Crystal	System	Method	Remark	Mean Bader charge ⟨q_Ge⟩ of its bonding partners before the recoil [e]
HF-modified Ge(100) (4.7 HF nm⁻² added to the bare p(2×2) buckled-dimer surface)	recoil ejection of H from the surface, hydrogen at a depth of 0.16 Å from the slab's highest atom, attached through 1 H–Ge bond, recoiling perpendicularly outward, 0 K, 1.28 nm² cell	DFT (r2SCAN)	Bader's method divides the host's own bonds unreliably	0.95